DFT results

ordered Sc0.375In0.25Al0.375N [P3m1], neutral vacant N site (next to 3 Al and 1 In), 48-atom host supercell, chemical potentials taken from the elemental phases by MACE-MPA-0 (machine-learned potential) -> formation enthalpy 3.2 eV
intermetallic Pt12HfIn7 [P3m1], distant dopant pair by r²SCAN-L -> DOS within ~0.4 eV of EF 0.262 states/eV per atom